First-principles data

reaction Cu(acac)2* → Cu(acac)* + acac* on Al-terminated θ-CuAl2(001) precovered with 1.6 acac per nm², 1.83 nm² cell, acac: acetylacetonate; rev-vdW-DF2 (remark: this method missed its lab check on clean surfaces' barriers; the saddle has no imaginary mode on a rigid slab; the surface itself rearranges; the layer rearranges into a higher form than its reference, and a lower one may exist; the saddle is mainly another motion than the bond's breaking); saddle-point energy with respect to the gaseous reactant -3.89 eV
RhSi [Pnma], Ge migration by the interstitial mechanism, axes b < a < c; RPBE on r²SCAN geometries (remark: not checked against measurements); diffusion barrier along [010] 0.98 eV; barrier to migration parallel to the (100) plane 1.24 eV; migration barrier in all three dimensions 1.78 eV; dissolution energy of Ge at the rate-limiting saddle point (reference: bulk germanium) 3.72 eV; true interstitial energy above the ground-state configuration on a host lattice site 0.98 eV; diffusion barrier between interstitial sites, excluding paths that rest on a host atom's site 0.73 eV
monoclinic HfO2 [P2_1/c], W-Zr pair (WHf–ZrHf), charge 0, spin 1, about C1 symmetry, nucleus: Hf with 7 O at 2.04 to 2.24 Å, 3.4 Å from the atom with the most spin; r²SCAN on HSE06 geometries; spin density integrated over the atom's Voronoi cell 0.005 electrons
(101) surface of α-cristobalite SiO2 with 4.9 Q³ silanols/nm², band of the Si-O stretch of O bonded to Hf and Si (mixed with the Hf-O stretch of O bonded to Hf and Si; one mode per cell) at the reacting site after the step O-Hf(C5H5)(NMe2)(OH)* + H2O → O-Hf(C5H5)(OH)2* + HNMe2 (earlier: HfCp(NMe2)3 binds at O-H and loses NMe2 as HNMe2, then H2O replaces the grafted group's NMe2 with OH, releasing HNMe2), simulation cell of 1.6 nm²; r²SCAN+rVV10 (remark: such values missed their lab check in r2SCAN+rVV10; the product may have lower forms); harmonic wavenumber 1058 cm-1; harmonic frequency with H replaced by D 1059 cm-1
polar orthorhombic (Pca21) HfO2 with Ti on 12.5% of the cation sites, (111) film at -2% biaxial strain, one quasi-random Hf28Ti4O64 cell, lowest unconstrained path found for polarization reversal in 32 formula units; DFT-PBEsol (remark: not checked against measurements); switching barrier Eb 20.4 meV per formula unit
sapphire (Al2O3), Hf-H pair (Hf_{Al}–H_{i}), μ_tot(q = 0) = 0 μB, μ_tot(q = -1) = 1 μB; HISS; mass-weighted lattice relaxation ΔQ between the 0 and -1 charge states 1.06 amu^½ Å; peak atomic displacement for the 0/-1 charge-state pair 0.09 Å
barium and molybdenum co-doped ZrO2, antipolar orthorhombic phase (Pbca), at 6.25% and 6.25% of cation sites, respectively, zero stress, one Zr28Ba2Mo2O64 special quasirandom structure (SQS); r²SCAN+rVV10; effective coordination number of O 3.2; mean bond distance of O to its bonded neighbours 2.129 Å
(0001)-oriented β-Si3N4 with surface concentrations of 6.0 × 10¹⁴ NH2/cm² and 6.0 × 10¹⁴ NH/cm², C atom (in a molecule with no bond to the surface; bonded to 2 C and Si) of intact adsorbed SiPh(OMe)3, adsorbed at an areal density of 0.67/nm²; PBEsol ΔSCF on r²SCAN+rVV10 geometries (remark: its lab check passed, but had no case like this; less sure, as electrons probably drifted into a level that the hole pulls down); C 1s binding energy (referenced to the vacuum level of the adsorbate-free surface, calibrated to one measured line) 289.01 eV
Si(110), with one H on each top Si atom, surface Si atom (bonded to 2 H and 2 Si; 0.2 Å above the adsorbate-free surface's top heavy atom) beside reacted ClF3 (split into Cl (on Si) and 3 × F (on Si)), coverage 0.80 per nm²; HSE06 ΔSCF on r²SCAN+rVV10 geometries (remark: other products may be lower); Si 2p3/2 binding energy (referenced to the vacuum level of the adsorbate-free surface, calibrated to one measured line) 104.17 eV; ΔBE(Si 2p3/2) vs. the substrate peak 0.21 eV
the reaction Ni(EtCp)2* → Ni(cyclo[C(CHCH3)CHCHCHCH])(EtCp)* + H* on Al/Ni-terminated NiAl(110) precovered with 7.3 CH3 per nm², 1.64 nm² cell; harmonic transition-state theory on RPBE//rev-vdW-DF2 (remark: may be too fast, as any rise to the separated fragments isn't counted; the reactant is unbound in this method, so this means little); log10 of the rate constant of the forward reaction in s⁻¹ at 200 °C -5.5; log10 of the rate constant of the forward reaction in s⁻¹ at 300 °C -2.3; log10 of the rate constant of the forward reaction in s⁻¹ at 400 °C -0.1
Ga-Zn-O in the amorphous phase (Ga:Zn at. ratio 5:1), O atom (bonded to 2 Ga and 1 Zn; 3.28 Å from the defect) at interstitial H (charge -1; as a hydroxyl; nearest metals Ga at 2.5 Å, Zn at 2.6 Å, Ga at 2.7 Å, Zn at 2.8 Å and Ga at 3.0 Å); HSE06 on r²SCAN geometries (remark: such values missed their lab check; a learned potential made the glass; metals trap two of the electrons); electric quadrupole coupling constant C_Q of the O-17 nucleus 5.97 MHz
amorphous In-Ga-Zn oxide (In:Ga:Zn = 2:1:2), Ga atom (bonded to 5 O; 3.97 Å from the defect) at interstitial H (charge -1; as H on metal; nearest metals Zn at 1.7 Å, Zn at 1.8 Å, In at 3.0 Å, Ga at 3.0 Å and In at 3.2 Å); DFT-r2SCAN (remark: not checked against measurements; a learned potential made the glass; usually not the lowest form at this charge; without the cell's charged background, about 0.2 eV higher per unit of positive charge; with the core hole its sign may differ); Ga 1s binding energy shift without final-state effects, relative to the Ga average in the defect-free film -0.18 eV; initial-state ΔBE(Ga 1s) vs. the same atom without the defect -0.03 eV